rocksalt TiN [Fm-3m] (uniaxially strained by -1% along [001]) was studied in SevenNet-l3i5 (machine-learned potential), where its min. optical phonon freq. at Γ (imag. as negative) equals 480.6 1/cm.
Mo1 S2 Te2 W1 [P3m1] ([1-100], [0001] shear strain component = +6.75%) was studied in optB88-vdW, where its E_strained − E_unstrained equals 1.807 meV/atom and its shearing stress (τ) equals -0.061 GPa.